DFT results

## ordered NbW<sub>0.5</sub>Mo<sub>1.5</sub> (No. 65)
r2SCAN results
D(E) averaged from about 0.4 eV below to about 0.4 eV above E<sub>F</sub>: 0.520 states/eV per atom